Within GGA-PBEsol, tetragonal C5SnN8 [I-4, #82] (at 3 GPa) is found to have a volume strain εV of -2.288 %. rhombohedral Mg3PbS4 [R3m, #160] (at 4 GPa) was studied in GGA-PBE, where its volume strain εV equals -7.060 %. Within GGA-PBEsol, rhombohedral CuSbOSe [R3m, #160] (at 2 GPa) is found to have a volume strain εV of -2.460 %. Ge2SbAlTe5 [P3m1] (at 0.5 GPa) was studied in rev-vdW-DF2, where its volume strain εV equals -1.254 %. tetragonal distrontium iridium tetroxide [I4/mmm, #139] (at 4.5 GPa) was studied in GGA-PBE, where its volume strain εV equals -3.046 %. CdC6 [P6/mmm] (at 3 GPa) was studied in GGA-PBE, where its volume strain εV equals -24.03 %. Within GGA-PBE, trigonal ordered Ga0.125Al0.875N [P3m1, #156] (at 3 GPa) is found to have a volume strain εV of -1.510 %. rhombohedral ordered AlSe0.5S0.5 [R3m, #160] (at 1.5 GPa) was studied in PBE+D3(BJ), where its volume strain εV equals -4.195 %. Ge2BiSbTe5 [R3m] (at 1.5 GPa) was studied in rev-vdW-DF2, where its volume strain εV equals -3.961 %. Within GGA-PBE, rhombohedral YKS2 [R-3m, #166] (at 1 GPa) is found to have a volume strain εV of -2.161 %. Within GGA-PBE, rhombohedral InCu [R-3m, #166] (at 20 GPa) is found to have a volume strain εV of -17.15 %. trigonal Ga2B4N5As [P3m1, #156] (at 0.5 GPa) was studied in PBE+D3(BJ), where its volume strain εV equals -1.259 %.